At the optB88-vdW//rev-vdW-DF2 level, C2H6* → 2 CH3* on Ru(10-15) (remark: not checked against measurements) shows a reaction energy relative to isolated adsorbed species, without coadsorbate interactions of -0.50 eV. At the RPBE//r²SCAN+rVV10 level, the etch step (*O)3Si(OH) + HF(g) → (*O)3SiF + H2O(g) (HF replacing OH) on amorphous SiO2 with 1.4 free OH per nm² (at the Si that starts bonded to O at 1.62, O at 1.64, O at 1.64 and O at 1.66 Å, whose 1.62 Å bond breaks, 1.45 nm² cell) (remark: not checked against measurements; one patch of a glass that a learned potential made; one site of one small amorphous model; other bonds change too; the surface is metastable, as it has a lower form) shows an energy of reaction for infinitely separated reactants and products of -0.46 eV, an energy of the adsorbed products relative to the separated reactants of -0.31 eV and a desorption energy of the gas-phase product of -0.14 eV. According to rev-vdW-DF2, the bond-breaking step NH3* → NH2* + hydrogen adatom on molybdenum (110) with a preadsorbed C6H6 density of 1.1 nm⁻² (slab cell with a surface area of 1.75 nm²) (remark: not checked against measurements) has a reaction energy relative to isolated adsorbed species, without coadsorbate interactions of -0.88 eV.